Computed values

HSE06 predicts that Co at an interstitial site (Co_{i}) in α-aluminum trifluoride has a nearest-neighbor Co-F distance (charge state +1) of 2.12 Å, a nearest-neighbor Co-F distance (charge state -1) of 1.96 Å and a nearest-neighbor Co-F distance (charge state -2) of 1.99 Å.